Computed values

Compound  Symmetry  Theory  Result  lab value
bronze-phase titanium dioxide  -  HSE  calculated min. direct gap 4.65 eV; theoretical density 3.75 g/cm^3; formation energy ΔE<sub>cp</sub> relative to the most competing phases -159 meV per atom  density = 3.73 g/cm³ (TiO2(B), monoclinic); TiO2 (anatase, I41/amd): smallest direct gap = 3.5 eV
OsFeBa<sub>2</sub>O<sub>6</sub>  No. 164  r²SCAN  calculated min. direct gap 1.04 eV  -